Simulation summary

r2SCAN meta-GGA gives ReO$_{2}$F [Imma, #74] (wavelength: 633, thickness: 10) a CIE 1976 colour parameter b* of 4, a C* (CIE L*C*h) of 5, a solar absorption efficiency of a flat surface of 32 %, a T$_{vis}$ (daylight, 10 nm thick film) of 68 %, a spectral width of the hyperbolic region of 0.00 eV and a variation of reflectance R with polarisation at 633 nm of 59 points.
r2SCAN meta-GGA predicts that PtBa$_{2}$K$_{2}$ [R$\bar{3}$m, #166] (wavelength: 633, thickness: 10) has a CIE 1976 colour parameter b* of 30, a C* (CIE L*C*h) of 30, a solar absorption efficiency of a flat surface of 47 %, a T$_{vis}$ (10 nm film) of 74 % and a spectral width of the hyperbolic region of 0.00 eV.